At the SCAN level, monoclinic PbB2Se3S [#5] (remark: doubtful: it includes the strain energy of another functional's geometry) shows a ΔH_mix relative to PbB2Se4 (I422) and PbB2S4 (I422) of 2.957 meV atom⁻¹.